Calculated properties

According to RPBE//rev-vdW-DF2, the reaction Ru(cod)(CO)3* + O* → Ru(cod)(CO)2* + CO2* on Ru(0001) (cod: 1,5-cyclooctadiene) (remark: a ligand is bound by another atom than usual; only an estimate, as no saddle converged) has an activation barrier from reactants adsorbed at infinite separation of 1.73 eV.

According to r2SCAN+rVV10//rev-vdW-DF2, the C₂H₅* + O* → CH₃CH* + OH* step on the (110) surface of Mo (remark: the same calculation in rev-vdW-DF2 missed its lab check) has an activation barrier from reactants adsorbed at infinite separation of 1.41 eV.